compound & space group & case & functional & ionization potential (IP) [eV] \\
\hline
(11-20)-oriented CaHgI2 surface & R-3m, No. 166 & thickness t = 6.6 Å & DFT (LDA) & 6.1 \\
(001)-oriented ordered In0.5Al0.5Se surface & C2/c, No. 15 & thickness t = 22.1 Å & HSEsol & 5.2 \\
AgInSe2 & Pna21 & (100) surface, 14.6 Å film & DFT (r2SCAN) & 5.8 \\
(100)-oriented La2SnSe5 surface & Pbam, No. 55 & thickness t = 4.0 Å & DFT (r2SCAN) & 6.2 \\
(010)-oriented Ag2HgGeSe3Te surface & Cm, No. 8 & thickness t = 8.4 Å & HSE12 & 6.4 \\
PbCuF4 & C2/m & (010) surface, 8.6 Å film & LDA+U & 8.1 \\
Cd3Hg2STe4 & P1 & (010) surface, 9.0 Å film & vdW-DF2 & 5.5 \\
(100)-oriented GaAl2AsSb2 surface & I-4m2, No. 119 & thickness t = 10.6 Å & HISS & 5.4 \\